Task: estimate the r2SCAN result for Ni2SmSi2 (#139).
Answer: g(E_F) 0.60 per eV per atom

Task: estimate the r2SCAN result for Ga2Au6Y (#12).
Answer: imaginary part of the interband dielectric function at 0.5 eV 104, imaginary part of the interband dielectric function at 0.75 eV 51, imaginary part of the interband dielectric function at 1 eV 45, imaginary part of the interband dielectric function at 1.25 eV 37, imaginary part of the interband dielectric function at 1.5 eV 27 and imaginary part of the interband dielectric function at 2 eV 18

Q: What does r2SCAN+rVV10 give for Y6C2Bi3 (I4/mmm)?
A: The (ρλ)_max (worst transport axis) is 215 ×10⁻¹⁶ Ω m².

Q: What does r2SCAN give for Na2TlIrF8 (Cmmm)?
A: The convex hull distance ΔE_hull is 62 meV/atom, the cohesive energy E_c is 3.74 eV atom⁻¹, the crystal density is 5.73 g/cm³ and the ΔE_f with SOC is -2.211 eV atom⁻¹.